DFT results

Compound & Space group & Functional & Reflectance at a wavelength of 450 nm [%] & Reflectance at a wavelength of 550 nm [%] & Reflectance at a wavelength of 633 nm [%] & Reflectance at a wavelength of 650 nm [%] \\
\hline
TiSnS2 & P3m1 & r²SCAN+rVV10 & 42 & 51 & 53 & 52 \\
Mg-Pt-Au-In compound MgPtAuIn & F-43m, no. 216 & r²SCAN & 70 & 68 & 60 & 59 \\
Y4InTe2 & Cmcm & r²SCAN+rVV10 & 33 & 41 & 42 & 44 \\
Mg-Rh-Ir compound Mg6RhIr & Pmm2, no. 25 & r²SCAN & 53 & 61 & 60 & 60 \\
Ca-Au-Ga-Bi compound Ca2Au3Ga4Bi & P-4m2, no. 115 & r²SCAN & 56 & 58 & 62 & 62 \\
Au-Sn-Bi compound Au3SnBi2 & Cmcm, no. 63 & r²SCAN+rVV10 & 62 & 66 & 69 & 70 \\
BaAu2As2 (barium gold arsenide) & C2/m, no. 12 & r²SCAN & 46 & 48 & 48 & 49 \\
Zr-Nb-Al compound Zr3NbAl8 & R3m, no. 160 & r²SCAN & 53 & 53 & 57 & 57 \\
Gd1 Ge1 Os2 Si1 & I4mm, no. 107 & r²SCAN & 39 & 40 & 38 & 38 \\
La-Os compound LaOs2 & P63/mmc, no. 194 & r²SCAN & 57 & 62 & 64 & 64 \\
Sr-Pd-Bi compound Sr2Pd2Bi3 & Cmcm, no. 63 & r²SCAN+rVV10 & 42 & 50 & 52 & 52 \\
Ca4MgNb3N8 (calcium magnesium niobium nitride) & R-3m, no. 166 & r²SCAN & 35 & 28 & 26 & 25 \\